Calculated properties

Q: What does r²SCAN+U give for TiV9O25 in P21/m (remark: the magnetic order is undecided)?
A: The magnetic moment is 0.03 Bohr magnetons per atom.

Q: What does HSE06 give for the cadmium tin selenide CdSn$_{4}$Se$_{5}$ in No. 156?
A: The calculated minimum direct energy gap is 0.68 eV and the calculated band gap with SOC is 0.55 eV.

Q: What does r2SCAN give for GeSe$_{2}$ in No. 137?
A: The cell volume per atom is 32.5 Å^3/atom.

Task: estimate the r2SCAN result for the indium gallium arsenide In$_{2}$GaAs$_{3}$ in No. 44.
Answer: cell volume per atom 26.5 Å^3/atom

Measurements on GeSe (Pnma) find a formation enthalpy of -50.3 kJ/mol, or -0.261 eV/atom (298.15 K, fluorine combustion calorimetry).
Task: estimate the r2SCAN result for α-GeSe in Pnma.
Answer: heat of formation -0.20 eV per atom

Q: What does r2SCAN give for the (11-20) surface of VWMnFe3Al2 in R3m (no spin)?
A: The E$_{surf}$ is 3.27 J/m^2.

Q: What does r²SCAN+rVV10 give for VO(AsO4) in P21/c?
A: The heat of formation is -1.88 eV per atom.

Task: estimate the r²SCAN+D4 result for α-GaGeTe.
Answer: bulk modulus B 31 GPa

Q: What does r²SCANh give for IrSn$_{14}$Ti$_{4}$SbO$_{40}$ in No. 2?
A: The calculated E$_{gap}$ is 1.53 eV.

Experimentally, LiGaSe2 (Pna21) has a density of 4.24 g/cm³ (single crystal, calculated from X-ray cell).
Q: What does r²SCAN+rVV10 give for the lithium gallium selenide LiGaSe$_{2}$ in No. 26?
A: The mass per unit volume is 4.25 g/cm3, the decomposition energy ΔE$_{d}$ (compound minus competing phases) is 13 meV per atom and the cohesive energy of the solid is 3.54 eV per atom.

Q: What does r2SCAN give for SnB$_{3}$O$_{6}$ in No. 14?
A: The cell volume per atom is 13.4 Å^3/atom.

Q: What does r²SCAN+D4 give for AgSbSeS in No. 62?
A: The magnetic moment is 0.00 Bohr magnetons per atom.

Task: estimate the r²SCAN+rVV10 result for TcSn$_{7}$GaAg$_{15}$Se$_{8}$S$_{16}$ in No. 1.
Answer: bulk modulus B 44 GPa

Q: What does r²SCAN+U give for BaLa2MnO5 in I4/mcm?
A: The cell volume per atom is 15.7 Å^3/atom.

Task: estimate the G0W0 with spin-orbit coupling result for thortveitite-type Mg$_{2}$As$_{2}$O$_{7}$.
Answer: calculated E$_{gap}$ 6.91 eV

Task: estimate the r2SCAN result for ZrNi4Ag in F-43m.
Answer: calculated E$_{gap}$ 0.00 eV

Q: What does r2SCAN give for L11 CuNi(0001) surface?
A: The E$_{surf}$ is 1.89 J/m^2.

Q: What does r2SCAN give for the manganese iridium boride Mn$_{5}$Ir$_{4}$B$_{24}$ in No. 10?
A: The mass per unit volume is 8.10 g/cm3, the decomposition energy ΔE$_{d}$ (compound minus competing phases) is 60 meV per atom, the cohesive energy of the solid is 6.04 eV per atom and the electronic density of states at the Fermi level N(E$_{F}$) is 0.17 per eV per atom.

Task: estimate the r2SCAN result for the Hf-Cu-Pb compound Hf$_{8}$Cu$_{5}$Pb$_{2}$ in No. 123.
Answer: mass per unit volume 12.22 g/cm3, decomposition energy ΔE$_{d}$ (compound minus competing phases) 56 meV per atom, cohesive energy of the solid 5.19 eV per atom and electronic density of states at the Fermi level N(E$_{F}$) 0.58 per eV per atom

Q: What does r²SCAN+rVV10 give for the sodium titanium oxide Na$_{2}$Ti$_{4}$O$_{9}$ in No. 2?
A: The cell volume per atom is 11.6 Å^3/atom.

Q: What does r2SCAN give for the tantalum gallium carbide Ta$_{3}$Ga$_{2}$C$_{2}$ in No. 164?
A: The heat of formation is -0.53 eV per atom.

Q: What does r2SCAN give for a neutral missing oxygen atom (v$_{O}$) in Ag beta-alumina (Al$_{11}$AgO$_{17}$) (O-rich conditions)?
A: The formation energy is 5.80 eV.

Q: What does r²SCAN+rVV10 give for the Ba-Ir-Al compound BaIr$_{4}$Al$_{4}$ in No. 123?
A: The mass per unit volume is 10.60 g/cm3, the decomposition energy ΔE$_{d}$ (compound minus competing phases) is 31 meV per atom, the cohesive energy of the solid is 6.16 eV per atom and the electronic density of states at the Fermi level N(E$_{F}$) is 0.23 per eV per atom.

Q: What does r²SCAN+rVV10 give for the Cs-Hg compound CsHg$_{2}$ in No. 74?
A: The mass per unit volume is 8.23 g/cm3, the decomposition energy ΔE$_{d}$ (compound minus competing phases) is -20 meV per atom, the cohesive energy of the solid is 1.04 eV per atom and the electronic density of states at the Fermi level N(E$_{F}$) is 0.62 per eV per atom.